Simulation summary

Fe5SiB2 (space group I4/mcm) by DFT (r2SCAN) → epitaxial strain on MgO(001) at the optimal symmetry-conserving lattice match 7.2 %, MCIA on MgO(001) (mismatch ≤ 2%) 150 Å², misfit strain for the best simple symmetry-preserving match to MgO(001) 7.2 %, misfit strain for the best simple lattice match to MgO(001) 7.2 %